DFT results

With r2SCAN meta-GGA, we obtain for the neutral Mg vacancy (VMg) in ordered MgSiAs₀.₅P₁.₅ [C2] a net magnetic moment of the vacancy supercell relative to the pristine supercell of 2 Bohr magnetons.
Calculations on the neutral O vacancy (VO) in Sc₇Ga(AsO₄)₈ [P4̄m2] with r2SCAN meta-GGA yield a net magnetic moment of the vacancy supercell relative to the pristine supercell of 0.00 Bohr magnetons.
With r2SCAN+rVV10, we obtain for the neutral Mo vacancy (Vac_Mo) in V₂Mo₃O₁₂ [P2₁/c] a net magnetic moment of the vacancy supercell relative to the pristine supercell of 6.09 Bohr magnetons.
Calculations on the neutral S vacancy (VS) in KSr₄SiS₄ [Pban] with r2SCAN meta-GGA yield a net magnetic moment of the vacancy supercell relative to the pristine supercell of 0.00 Bohr magnetons.
Calculations on the neutral N vacancy (VN) in Sc₆HfZr₂N₆ [P3̄1m] with r2SCAN+rVV10 yield a net magnetic moment of the vacancy supercell relative to the pristine supercell of 1.27 Bohr magnetons.
With r2SCAN meta-GGA, we obtain for a neutral Mg vacancy in Mg2NiRhAs2 [P-4m2] a net magnetic moment of the vacancy supercell relative to the pristine supercell of 0.00 Bohr magnetons.
With r2SCAN+rVV10, we obtain for the neutral Be vacancy (VBe) in PdCu₂Be₆ [Imma] a net magnetic moment of the vacancy supercell relative to the pristine supercell of 0.00 Bohr magnetons.
Calculations on the neutral S vacancy (VS) in Ca₃Be₂As₂S₂ [R3̄m] with r2SCAN+rVV10 yield a net magnetic moment of the vacancy supercell relative to the pristine supercell of 0.00 Bohr magnetons.
Calculations on a neutral O vacancy in Nb2Mo3O14 [Pmn21] with r2SCAN meta-GGA yield a net magnetic moment of the vacancy supercell relative to the pristine supercell of 0.00 Bohr magnetons.
With DFT (PBEsol), we obtain for the neutral O vacancy (VO) in Ba₂HfOsO₆ [Fm3̄m] a net magnetic moment of the vacancy supercell relative to the pristine supercell of 0.08 Bohr magnetons.
Calculations on a neutral O vacancy in CoTi4(PO4)6 [R-3] with r2SCAN+U yield a net magnetic moment of the vacancy supercell relative to the pristine supercell of 0.00 Bohr magnetons.
With r2SCAN meta-GGA, we obtain for a neutral In vacancy in Ba5In3HfTa3O18 [C2/m] a net magnetic moment of the vacancy supercell relative to the pristine supercell of 1 Bohr magnetons.